Simulation summary

Ag3BiTe4 in C2/m / MACE-MPA-0 (machine-learned potential) / E_f -0.1 eV/atom
orthorhombic Ta2VSi6 in C222, orthorhombic / hybrid DFT (HSE06) / density of states within about 0.2 eV of the Fermi energy 0.286 states/eV per atom
monoclinic CsRbK2I4 in P2/m, monoclinic, at 1 GPa / DFT (r2SCAN) / cell volume per atom 46 Å³ per atom
cubic Cs2PtF6 in Fm-3m, cubic / HSE12s / calculated band gap Eg 5.6 eV
monoclinic CdHgZnSe3 in Cm, monoclinic / r2SCAN+D3(BJ) / cell volume per atom 27 Å³ per atom
tetragonal Hf2GeN4 in I-42d, tetragonal / DD-RSH-CAM / calculated band gap Eg 3.1 eV
rhombohedral In3Ga2N4As in R3m, rhombohedral, +0.75% uniaxial strain along [0001] / DFT (r2SCAN) (remark: without LO-TO splitting) / top zone-centre optical mode 653 cm^-1
trigonal ScAl2N3 in P3m1, trigonal, at 12 GPa / DFT (r2SCAN) / calculated band gap Eg 3.4 eV
rhombohedral TaW2N3 in R32, rhombohedral / DFT (r2SCAN) / lattice parameter a 4.999 Å / lattice constant c 8.626 Å / volumetric mass density 15.76 g/cc / mean nearest-neighbour (NN) spacing 2.199 Å
MgPt2Sn in I4/mmm / r2SCAN+SOC / E_f -0.6 eV/atom
trigonal In7SnPb in P312, trigonal / OFR2 / density of states within about 0.4 eV of the Fermi energy 0.450 states/eV per atom / excess enthalpy over a mechanical mixture of P-31m In7Sn2 and P-31m In7Pb2 2.097 meV/atom
cubic Rh2CuV in Fm-3m, cubic, on the lattice of Rh2CuPb / DFT-PBEsol (remark: without LO-TO splitting) / top zone-centre optical mode 157 cm^-1